Simulation summary

| crystal | symmetry | functional | remark | net spin moment [μ_B/atom] |
|---|---|---|---|---|
| SrAg | P63/mmc | r²SCAN+rVV10 | - | 0.00 |
| ZrTeS | No. 11 | r²SCAN+rVV10 | - | 0.00 |
| LaFeB | No. 129 | DFT-r2SCAN | - | 0.00 |
| Cu11V6O26 | P-1 | r²SCAN+U+rVV10 | the magnetic order is undecided | 0.02 |